Compound & Space group & Case & Theory & DOS within ~0.2 eV of E_F [states/eV per atom] & Isotropically averaged Drude plasma energy [eV] & ab-plane unscreened plasma frequency [eV] & ω_p ∥ c [eV] & Product of resistivity and electron mean free path, averaged over directions [10⁻¹⁶ Ω m²] & Product of resistivity and electron mean free path in the ab plane [10⁻¹⁶ Ω m²] \\
\hline
W2Al & I4/mcm & on the lattice of Nb2Al & r2SCAN & 0.629 & 3.765 & 3.241 & 4.640 & 14.71 & 19.03 \\